Computed values

compound	symmetry	system	method	remark	result
iridium oxide IrO2	P4_2/mnm, #136	Sb diffusion via vacancies, at an Ir lattice site with a paired Ir vacancy, rich limits bounded by the pure elements or by spontaneously forming vacancies, no competing compounds included	PBEsol on r2SCAN geometries	the same calculation in r2SCAN missed its lab check; a structure wasn't relaxed in its final electronic state; diffusion in real samples may be far faster	diffusion activation energy at the equilibrium vacancy concentration under Ir-rich conditions 7.52 eV; diffusion activation energy at the equilibrium vacancy concentration under O-rich conditions 4.87 eV
tungsten carbide W2C	P-31m, #162	Ta_W center	RPBE on r2SCAN geometries	not checked against measurements	solution energy of Ta relative to bulk Ta and bulk W -1.04 eV
the gas-phase dissociative ionization e⁻ + GaMe3(NHMe2) → GaMe3 + HNMe2⁺ + 2 e⁻	-	-	CCSD(T)//ωB97X-D3(BJ)	not checked against measurements	thermodynamic threshold (T = 0 K) 9.23 eV
splitting of an adsorbed CN species into atomic C and atomic N, both adsorbed on Ir(100)	-	-	optB88-vdW//rev-vdW-DF2	not checked against measurements	reaction energy for separately adsorbed reactants and products 0.06 eV
gas-phase dipolar dissociation e⁻ + Nb(iPr)Cl4 → NbCl4⁻ + iPr⁺ + e⁻	-	-	B2GP-PLYP-D3(BJ)//ωB97X-D3(BJ)	not checked against measurements	thermodynamic threshold (T = 0 K) 6.40 eV
ordered Hf0.5Zr0.5O2	Pc, #7	Ga_Hf-V_O, on the O sublattice with 2 Hf and 1 Zr neighbours, average bond length 2.11 Å, total magnetization 0 μB for q = +1 and 1 μB for q = 0, in a metastable structure at q = +1	DD-r2SCAN	one charge is never the lowest (negative U); such values missed their lab check	vertical transition energy for radiative electron capture, initial charge state +1 0.66 eV; vertical electron photoionization energy of the defect in charge state 0 3.39 eV
zinc-blende ZnS	F-43m	vacancy of S next to a vacancy of S, charge 0, atom: Zn with 3 S at 2.26 to 2.27 Å, 2.7 Å from the defect	HSE06 ΔSCF on r2SCAN geometries	such values missed their lab check, which had only other elements	Zn 2p binding energy shift with respect to the pristine bulk 0.59 eV
cubic In2O3	-	Al_In-Zr_In, charge +1, on the In site with 6 O at 2.18 Å and the In site with 6 O at 2.13 to 2.23 Å, atom: O with 1 Al at 2.03 Å, 1 Zr at 2.08 Å and 2 In at 2.30 to 2.32 Å, 2.0 Å from the defect	HSE06 ΔSCF on r2SCAN geometries	such values missed their lab check	O 1s binding energy shift with respect to the pristine bulk 0.38 eV
gallium arsenide GaAs	F-43m, #216	Ga-site Cu at the As core of the vacancy-type Frank partial dislocation, b = 1/3⟨111⟩, line direction ⟨110⟩, stacking fault on (111), lowest-energy core structure found, one defect per 16.0 Å of dislocation line	r2SCAN	-	d_min(Cu–X) in bulk, X = any neighboring atom, charge state -2 2.35 Å; Löwdin atomic charge on Cu in the bulk (q = -2) 0.74 e
fluorinated wurtzite ZnO(10-10) with 11.9 F/nm²	-	reaction Zn* + 2 F* + 2 Hacnac(g) → Zn vacancy + Zn(acnac)2(g) + 2 HF(g) (acnac = 4-iminopent-2-en-2-olate) at a top Zn atom (originally bonded to 4 F and 1 O), 1.34 nm² surface cell	HSE06-D3(BJ)//r2SCAN+rVV10	r2SCAN+rVV10 missed its lab check on which materials etch; the surface is metastable, as it has a lower form	total reaction energy per atom removed 1.63 eV
aluminum nitride AlN	-	Li_Al-V_N, charge 0, spin 1/2, about Cs symmetry, nucleus: Li with 3 N at 1.94 to 1.96 Å, part of the defect, 3.42 Å from the atom with the most spin	PBEsol on HSE06 geometries	-	⁷Li isotropic hyperfine coupling constant 0.38 MHz; anisotropic ⁷Li hyperfine constant b (A∥ = a + 2b) 1.46 MHz; CQ(⁷Li) -0.40 MHz; Voronoi atomic spin population ρ 0.074 electrons
gas-phase oxidative addition Ru(cymene) + HF → RuH(cymene)F	-	cymene: p-cymene	ωB97X-D3(BJ)	-	length of the reacting F–H bond in the second reactant 0.93 Å; Mayer bond order of the reacting F-H bond in the second reactant 0.97; Hirshfeld charge on F in the second reactant -0.22 e
amorphous Ga-Zn mixed oxide with a molar Ga-to-Zn ratio of 2:1	-	Zn atom (neighbours O at 1.92, 2.12, 2.23 and 2.32 Å; H at 1.66 Å; nearest metal Ga at 2.90 Å; 1.66 Å from the defect) at interstitial H (charge -1; as H on metal; nearest metals Zn at 1.7 Å, Ga at 1.7 Å, Ga at 3.2 Å, Ga at 3.3 Å and Ga at 3.4 Å)	HSE06 ΔSCF on r2SCAN geometries	not checked against measurements; a learned potential made the glass; usually not the lowest form at this charge; includes a lasting rearrangement of the glass; without the cell's charged background, about 0.2 eV higher per unit of positive charge	Zn 2p binding energy relative to the average for zinc in the defect-free film 0.44 eV
Ni2Al3 intermetallic	P-3m1, #164	D5₁₃ structure, (10-11)[-12-10] shear, all other stress components relaxed	r2SCAN	the indices depend on the axes' setting, which may be turned 180° about c from the usual one	small-strain shear modulus 96 GPa
RuAl	Pm-3m	randomly placed Ru atoms on Al sites, 2.8 per 100 lattice sites, or 6% of the Al sites, begun with parallel moments	PBEsol	-	r.m.s. atomic displacement √⟨u²⟩ relative to the lattice sites 0.03 Å; maximum principal strain relative to the perfect crystal at equal volume, in any cell, ±2 percentage points 0.1 %
bare, unpassivated (100) MgO	-	surface Mg atom (bonded to 5 O; 2.2 Å below the adsorbate-free surface's top heavy atom) beside the adsorbed product of the step Si2Cl6 → SiCl3* + SiCl3* (SiCl3 = trichlorosilyl), surface concentration Γ = 0.71 nm⁻²	r2SCAN+rVV10	the product may have lower forms	shortest Mg–O bond length 2.00 Å; largest bond length d(Mg–O) 2.07 Å